Simulation summary

Q: What does DFT (r2SCAN) give for trigonal LaScCu2Si2 (space group No. 164)?
A: The electrons per atom (filled shells, Cu 3d) is 9.7, the band centre from the Fermi level (filled shells, Cu 3d) is -3.62 eV, the electrons per atom (filled shells, Si 3p) is 3.4 and the band centre from the Fermi level (filled shells, Si 3p) is -2.72 eV.

Task: estimate the r2SCAN+rVV10 result for Cs$_6$Au$_3$ClF$_2$ (space group C2/m, No. 12).
Answer: electrons per atom (filled shells, F 2p) 5.8 and band centre from the valence band top (filled shells, F 2p) -3.62 eV

Task: estimate the DFT (r2SCAN) result for AuRhF$_5$ (space group C2/c, No. 15).
Answer: electrons per atom (filled shells, Au 5d) 9.2, band centre from the valence band top (filled shells, Au 5d) -2.47 eV, electrons per atom (filled shells, Rh 4d) 7.0, band centre from the valence band top (filled shells, Rh 4d) -2.22 eV, electrons per atom (filled shells, F 2p) 5.6 and band centre from the valence band top (filled shells, F 2p) -4.67 eV

Task: estimate the DFT (r2SCAN) result for AgSiBO$_4$ (space group I$\bar{4}$, No. 82).
Answer: electrons per atom (filled shells, Ag 4d) 9.9, band centre from the valence band top (filled shells, Ag 4d) -1.22 eV, electrons per atom (filled shells, Si 3p) 1.0, band centre from the valence band top (filled shells, Si 3p) -6.13 eV, electrons per atom (filled shells, B 2p) 1.1 and band centre from the valence band top (filled shells, B 2p) -7.22 eV

Q: What does DFT (r2SCAN) give for LaCu$_2$Al (space group R$\bar{3}$m, No. 166)?
A: The electrons per atom (filled shells, La 5d) is 2.2, the band centre from the Fermi level (filled shells, La 5d) is -2.09 eV, the electrons per atom (filled shells, La 4f) is 0.1, the band centre from the Fermi level (filled shells, La 4f) is -1.87 eV, the electrons per atom (filled shells, Cu 3d) is 9.7 and the band centre from the Fermi level (filled shells, Cu 3d) is -3.48 eV.

Task: estimate the DFT (r2SCAN) result for LuPt2Be (space group Cmcm).
Answer: electrons per atom (filled shells, Lu 5d) 1.9, band centre from the Fermi level (filled shells, Lu 5d) -3.41 eV, electrons per atom (filled shells, Lu 4f) 14, band centre from the Fermi level (filled shells, Lu 4f) -5.14 eV, electrons per atom (filled shells, Pt 5d) 8.9 and band centre from the Fermi level (filled shells, Pt 5d) -3.78 eV

Q: What does r2SCAN+U give for Rb2Pu2O7 (space group Imma)?
A: The electrons per atom (filled shells, Rb 4p) is 5.9, the band centre from the valence band top (filled shells, Rb 4p) is -9.80 eV, the electrons per atom (filled shells, Pu 6d) is 1.6, the band centre from the valence band top (filled shells, Pu 6d) is -3.98 eV, the electrons per atom (filled shells, Pu 5f) is 4.7 and the band centre from the valence band top (filled shells, Pu 5f) is -2.51 eV.

Task: estimate the DFT (r2SCAN) result for Mg6PtCu5 (space group Cmmm).
Answer: electrons per atom (filled shells, Pt 5d) 9.5, band centre from the Fermi level (filled shells, Pt 5d) -3.41 eV, electrons per atom (filled shells, Cu 3d) 9.9 and band centre from the Fermi level (filled shells, Cu 3d) -3.13 eV

Task: estimate the r2SCAN+rVV10 result for In$_3$Se (space group Imm2, No. 44).
Answer: electrons per atom (filled shells, In 5s) 1.3, band centre from the Fermi level (filled shells, In 5s) -4.80 eV, electrons per atom (filled shells, In 5p) 1.6, electrons per atom (filled shells, Se 4p) 4.4 and band centre from the Fermi level (filled shells, Se 4p) -3.27 eV

Q: What does r2SCAN+rVV10 give for Cs2ZnSiTe4 (space group Fddd)?
A: The electrons per atom (filled shells, Cs 5p) is 6.0, the band centre from the valence band top (filled shells, Cs 5p) is -8.67 eV, the electrons per atom (filled shells, Zn 3d) is 10, the band centre from the valence band top (filled shells, Zn 3d) is -6.61 eV, the electrons per atom (filled shells, Si 3p) is 2.5 and the electrons per atom (filled shells, Te 5s) is 1.8.

Task: estimate the DFT (r2SCAN) result for ScOs2 (space group P63/mmc).
Answer: electrons per atom (filled shells, Sc 3d) 1.8, band centre from the Fermi level (filled shells, Sc 3d) -2.39 eV, electrons per atom (filled shells, Os 5d) 6.9 and band centre from the Fermi level (filled shells, Os 5d) -3.37 eV

Task: estimate the DFT (r2SCAN) result for Rb$_2$RuO$_2$F$_4$ (space group C2/m, No. 12).
Answer: electrons per atom (filled shells, F 2p) 5.6 and band centre from the valence band top (filled shells, F 2p) -3.28 eV

Task: estimate the DFT (r2SCAN) result for Hf2Rh4Pt2B (space group I4/mmm).
Answer: electrons per atom (filled shells, Hf 5d) 2.8, band centre from the Fermi level (filled shells, Hf 5d) -3.36 eV, electrons per atom (filled shells, Rh 4d) 8.3, band centre from the Fermi level (filled shells, Rh 4d) -2.86 eV, electrons per atom (filled shells, Pt 5d) 8.8 and band centre from the Fermi level (filled shells, Pt 5d) -4.17 eV

Task: estimate the r2SCAN+U result for RbCoPuCl$_6$ (space group P312, No. 149).
Answer: electrons per atom (filled shells, Rb 4p) 6.0, band centre from the valence band top (filled shells, Rb 4p) -9.99 eV, electrons per atom (filled shells, Co 3d) 7.2, band centre from the valence band top (filled shells, Co 3d) -3.98 eV, electrons per atom (filled shells, Pu 6d) 1.7 and electrons per atom (filled shells, Pu 5f) 5.2

Task: estimate the DFT (r2SCAN) result for AgCr$_2$PaO$_8$ (space group I$\bar{4}$m2, No. 119).
Answer: electrons per atom (filled shells, Pa 5f) 1.5, band centre from the valence band top (filled shells, Pa 5f) -3.68 eV, electrons per atom (filled shells, O 2p) 4.7 and band centre from the valence band top (filled shells, O 2p) -4.32 eV

Task: estimate the DFT (r2SCAN) result for Cu$_3$Ag$_4$ (space group I4/mmm, No. 139).
Answer: electrons per atom (filled shells, Cu 3d) 9.8, band centre from the Fermi level (filled shells, Cu 3d) -2.87 eV, electrons per atom (filled shells, Ag 4d) 9.9 and band centre from the Fermi level (filled shells, Ag 4d) -4.85 eV

Task: estimate the DFT (r2SCAN) result for Sr$_2$InTiS$_5$ (space group Cmc2$_1$, No. 36).
Answer: electrons per atom (filled shells, In 5s) 0.9, band centre from the valence band top (filled shells, In 5s) -7.94 eV, electrons per atom (filled shells, In 5p) 1.6, electrons per atom (filled shells, Ti 3d) 2.6, band centre from the valence band top (filled shells, Ti 3d) -2.32 eV and electrons per atom (filled shells, S 3p) 5.0

Task: estimate the r2SCAN+U result for AgMnPdO$_4$ (space group Imma, No. 74).
Answer: electrons per atom (filled shells, Ag 4d) 9.7, band centre from the valence band top (filled shells, Ag 4d) -2.30 eV, electrons per atom (filled shells, Mn 3d) 4.9, band centre from the valence band top (filled shells, Mn 3d) -4.13 eV, electrons per atom (filled shells, Pd 4d) 7.9 and band centre from the valence band top (filled shells, Pd 4d) -4.29 eV

Q: What does r2SCAN+U give for Cs$_3$NpF$_6$ (space group C2/m, No. 12)?
A: The electrons per atom (filled shells, Cs 5p) is 5.9, the band centre from the valence band top (filled shells, Cs 5p) is -9.63 eV, the electrons per atom (filled shells, Np 6d) is 1.0, the band centre from the valence band top (filled shells, Np 6d) is -6.11 eV, the electrons per atom (filled shells, Np 5f) is 4.2 and the band centre from the valence band top (filled shells, Np 5f) is -0.26 eV.

Task: estimate the r2SCAN+rVV10 result for K$_2$CeAcSe$_4$ (space group P2/m, No. 10).
Answer: electrons per atom (filled shells, Ac 5f) 0.4, band centre from the valence band top (filled shells, Ac 5f) -2.24 eV, electrons per atom (filled shells, Se 4p) 4.8 and band centre from the valence band top (filled shells, Se 4p) -2.46 eV

Q: What does DFT (r2SCAN) give for Ti$_3$O$_3$N$_2$ (space group Cmc2$_1$, No. 36)?
A: The electrons per atom (filled shells, Ti 3d) is 2.0, the band centre from the valence band top (filled shells, Ti 3d) is -3.26 eV, the electrons per atom (filled shells, O 2p) is 4.9, the band centre from the valence band top (filled shells, O 2p) is -3.79 eV, the electrons per atom (filled shells, N 2p) is 4.1 and the band centre from the valence band top (filled shells, N 2p) is -1.73 eV.

Task: estimate the DFT (r2SCAN) result for Sr$_2$Pt$_4$Si$_2$As (space group I$\bar{4}$m2, No. 119).
Answer: electrons per atom (filled shells, As 4p) 3.9 and band centre from the Fermi level (filled shells, As 4p) -3.64 eV

Task: estimate the DFT (r2SCAN) result for Ta$_2$Ru$_5$SnB$_2$ (space group P4/mbm, No. 127).
Answer: electrons per atom (filled shells, Ta 5d) 3.7, band centre from the Fermi level (filled shells, Ta 5d) -3.01 eV, electrons per atom (filled shells, Ru 4d) 7.3, band centre from the Fermi level (filled shells, Ru 4d) -3.09 eV, electrons per atom (filled shells, Sn 5s) 1.1 and band centre from the Fermi level (filled shells, Sn 5s) -9.07 eV

Task: estimate the DFT (r2SCAN) result for Tl$_3$In(AsO$_4$)$_2$ (space group C2/m, No. 12).
Answer: electrons per atom (filled shells, O 2p) 4.9 and band centre from the valence band top (filled shells, O 2p) -2.63 eV